Calculated properties

[r²SCAN] amorphous InGaZnO4 (cooled at 270 K/ps), O atom (bonded to 2 In and 1 Zn; 3.76 Å from the defect) at interstitial H (charge -1; as a hydroxyl; nearest metals Ga at 2.3 Å, Ga at 2.6 Å, In at 2.9 Å, Ga at 2.9 Å and Zn at 3.0 Å) (remark: such values missed their lab check; a learned potential made the glass; metals trap two of the electrons, and in HSE06 such forms are almost never as stable as charge +1; includes a lasting rearrangement of the glass): electric quadrupole coupling constant C_Q of the O-17 nucleus = 5.66 MHz, electric field gradient asymmetry parameter = 0.17